Computed values

Calculations on the neutral P_i defect in ordered Hf0.25Zr0.75P (space group P3m1) (32-atom cell, from the pure elements) with DFT-HSE06 (remark: doubtful: it includes the strain energy of another functional's geometry) yield a formation enthalpy of 3.3 eV.
Calculations on the neutral V_Na defect in rhombohedral sodium azide (32-atom cell, N-rich) with DFT (LDA) (remark: doubtful: it includes the strain energy of another functional's geometry) yield a formation enthalpy of 2.4 eV.
With DFT (LDA), we obtain for the neutral Cu_i defect in InGaAsSb (space group P-4m2) (32-atom cell, from the pure elements) (remark: doubtful: it includes the strain energy of another functional's geometry) a formation enthalpy of 1.2 eV.
With DFT-r2SCAN, we obtain for the neutral V_Zn defect (next to 2 Hf and 10 Zn) in HfZn8 (space group I4/mmm) (27-atom cell, Hf-rich) a formation enthalpy of 0.6 eV.
Calculations on the neutral V_Ir defect in ZrIrGa5 (space group P4/mmm) (28-atom cell, from the pure elements) with mBEEF (remark: doubtful: it includes the strain energy of another functional's geometry) yield a formation enthalpy of 2.5 eV.
With DFT (LDA), we obtain for the neutral V_Ti defect (site 3 of 3) in Ti4Ni2P3 (space group Amm2) (36-atom cell, from the pure elements) (remark: doubtful: it includes the strain energy of another functional's geometry) a formation enthalpy of 3.2 eV.
With MACE-MPA-0 (machine-learned potential), we obtain for the neutral V_Au defect in Rb3K2AuBi2 (space group R-3m) (32-atom cell, from the pure elements) a formation enthalpy of 1.0 eV.
Calculations on the neutral V_Ga defect (site 2 of 2) in Ga2NAs (space group Pmc21) (32-atom cell, from the pure elements) with DFT-HSE06 (remark: doubtful: it includes the strain energy of another functional's geometry) yield a formation enthalpy of 3.4 eV.
With DFT-PBEsol, we obtain for the neutral V_O defect (5-fold site) in Sr2ScRuO6 (space group C2/m) (30-atom cell, from the pure elements) (remark: not the ground state) a formation enthalpy of 3.7 eV.
With DFT-HSE06, we obtain for the neutral Cu_Y defect in YCuAs2 (space group C2/m) (32-atom cell, from the pure elements) (remark: doubtful: it includes the strain energy of another functional's geometry) a formation enthalpy of 5.0 eV.
Calculations on the neutral V_Ga defect (next to 8 Ta) in Ta6Ga5 (space group P63/mmc) (44-atom cell, Ta-rich) with DFT-PBEsol yield a formation enthalpy of 2.5 eV.
Calculations on a neutral Si-on-Zr antisite in ZrTi2SiO8 (space group Cmmm) (48-atom cell, from the pure elements) with LAK (remark: doubtful: it includes the strain energy of another functional's geometry) yield a formation enthalpy of 3.0 eV.